## (001)Si/Si2N2O structure, mean line of the regular N atoms inside the amorphous Si2N2O in a stack
PBEsol on HSE06 geometries results
remark: one small model of the interface
spread (standard deviation) of initial-state 1s core-level shifts among nitrogen atoms: 0.35 eV

## amorphous HfO2 between TiN(001) electrodes with 5.2 more O per nm², mean line of the regular N atoms inside the electrode in a stack
PBEsol on r2SCAN geometries results
remark: one small model of the interface; the stack has a lower, rebuilt form
spread (standard deviation) of initial-state 1s core-level shifts among nitrogen atoms: 0.02 eV